DFT results

Crystal, Symmetry, System, Method, Remark, Result
NiDy3Ge2, No. 62, -, GGA-PBE, -, energy of formation -0.80 eV/atom
GeSi3, No. 160, -, GGA-PBEsol, -, hole mass (harmonic mean over directions) 0.197 m_e
Ni3PtCo3W, No. 115, "+2% uniaxial strain along [110], other dimensions held", CHGNet 0.3.0 (machine-learned potential), -, "energy relative to the unstrained cell 4.077 meV/atom; uniaxial stress, positive in tension 5.325 GPa"
SnHfSrPbO6, No. 47, on the lattice of BaSrHfSnO6, GGA-PBE, -, mean electron mass 0.48 m_e
Ba6SiGeO10, No. 121, -, GLLB-SC, -, computed band gap 6.00 eV
AlScYN3, No. 8, +3% uniaxial strain along [010], r²SCAN, -, lattice constant a 16.52 Å; lattice constant b 3.281 Å; lattice constant c 5.468 Å; density 4.826 g/cm³; mean distance to the nearest neighbour 2.175 Å; shortest distance from Al to its first shell of neighbours 2.046 Å
Cu6STe5, No. 25, -, r²SCAN, doubtful: it includes the strain energy of another functional's geometry, energy of formation -0.06 eV/atom
WMoCo2Al4, Pmm2, "+1% biaxial strain in the (001) plane, other dimensions held", GGA-PBE, not the ground state, computed band gap 0.00 eV